Simulation summary

Q: What does HSE06 give for PdIr₃Ce₂Si₄ (P4̄m2, #115) (10 GPa)?
A: The calculated bandgap is 0.00 eV.